Simulation summary

crystal, space group, case, method, remark, Em(V_O) along the lowest-barrier path [eV]
angelellite (Fe₄O₃(AsO₄)₂), -, -, "r²SCAN+U (on a learned potential's structures, which DFT didn't relax again where its forces were small, with any size correction from that potential's own relaxations)", here with no correction for the supercell's size, 2.18
cubic spinel ZnIn₂O₄, -, -, "r²SCAN+U (on a learned potential's structures, which DFT didn't relax again where its forces were small, with any size correction from that potential's own relaxations)", -, 1.48
inverse spinel NiGa₂O₄, Imma, -, "r²SCAN+U (on a learned potential's structures, which DFT didn't relax again where its forces were small, with any size correction from that potential's own relaxations)", -, 1.24
Li5NbO5, C2/m, -, "r²SCAN (on a learned potential's structures, which DFT didn't relax again where its forces were small, with any size correction from that potential's own relaxations)", here with no correction for the supercell's size, 0.90
Ba₃FeTa₂O₉, P3̄m1, -, "r²SCAN (on a learned potential's structures, which DFT didn't relax again where its forces were small, with any size correction from that potential's own relaxations)", -, 0.93
Ca2Ti3O8, C2/m, -, "r²SCAN (on a learned potential's structures, which DFT didn't relax again where its forces were small, with any size correction from that potential's own relaxations)", -, 0.74
Sr3Ga2O6, I4/mmm, -, "r²SCAN (on a learned potential's structures, which DFT didn't relax again where its forces were small, with any size correction from that potential's own relaxations)", -, 0.23
Sr₅Fe₅O₁₄, C2/m, "ion: O, by: vacancy, directions: 1", "r²SCAN (on a learned potential's structures, which DFT didn't relax again where its forces were small, with any size correction from that potential's own relaxations)", here with no correction for the supercell's size, 0.90
3R-CuFeO₂, -, "ion: O, by: vacancy, directions: 1", "r²SCAN+U (on a learned potential's structures, which DFT didn't relax again where its forces were small, with any size correction from that potential's own relaxations)", here with no correction for the supercell's size, 0.70
FeIrO4, I41md, -, "r²SCAN (on a learned potential's structures, which DFT didn't relax again where its forces were small, with any size correction from that potential's own relaxations)", -, 1.04
MgHfO3, R-3, "ion: O, by: vacancy, directions: 1", "r²SCAN (on a learned potential's structures, which DFT didn't relax again where its forces were small, with any size correction from that potential's own relaxations)", -, 0.89
Sn3O4, P42/mbc, "ion: O, by: vacancy, directions: 1", "r²SCAN (on a learned potential's structures, which DFT didn't relax again where its forces were small, with any size correction from that potential's own relaxations)", -, 0.90
K-phase YSiO₂N, C2/c, -, "r²SCAN (on a learned potential's structures, which DFT didn't relax again where its forces were small, with any size correction from that potential's own relaxations)", here with no correction for the supercell's size, 1.43
calcite-type GaBO₃, R3̄c, -, "r²SCAN (on a learned potential's structures, which DFT didn't relax again where its forces were small, with any size correction from that potential's own relaxations)", -, 1.13
Ra4CoO6, R-3c, -, "r²SCAN (on a learned potential's structures, which DFT didn't relax again where its forces were small, with any size correction from that potential's own relaxations)", -, 0.39
Ba4PdTaO8, Cmmm, -, "r²SCAN (on a learned potential's structures, which DFT didn't relax again where its forces were small, with any size correction from that potential's own relaxations)", here with no correction for the supercell's size, 1.45
SrCu₂O₃, Cmmm, -, "r²SCAN+U (on a learned potential's structures, which DFT didn't relax again where its forces were small, with any size correction from that potential's own relaxations)", here with no correction for the supercell's size, 0.48
Ba₂MgMoO₆, Fm3̄m, -, "r²SCAN+U (on a learned potential's structures, which DFT didn't relax again where its forces were small, with any size correction from that potential's own relaxations)", -, 1.45
NiFe2O4, P4122, "ion: O, by: vacancy, directions: 1", "r²SCAN+U+rVV10 (on a learned potential's structures, which DFT didn't relax again where its forces were small, with any size correction from that potential's own relaxations)", here with no correction for the supercell's size, 0.92
Na₆Ni₃MnSb₂O₁₂, P2, -, "r²SCAN+U (on a learned potential's structures, which DFT didn't relax again where its forces were small, with any size correction from that potential's own relaxations)", here with no correction for the supercell's size, 2.42
Y₆IrO₁₂, R3̄, -, "r²SCAN (on a learned potential's structures, which DFT didn't relax again where its forces were small, with any size correction from that potential's own relaxations)", -, 0.92
wolframite-type MgWO4, P2/c, -, "r²SCAN+U (on a learned potential's structures, which DFT didn't relax again where its forces were small, with any size correction from that potential's own relaxations)", -, 1.09
perovskite GdGaO₃, -, -, "r²SCAN (on a learned potential's structures, which DFT didn't relax again where its forces were small, with any size correction from that potential's own relaxations)", here with no correction for the supercell's size, 0.52
A-site-ordered perovskite LaMn₃Cr₄O₁₂, -, -, "r²SCAN+U (on a learned potential's structures, which DFT didn't relax again where its forces were small, with any size correction from that potential's own relaxations)", here with no correction for the supercell's size, 1.17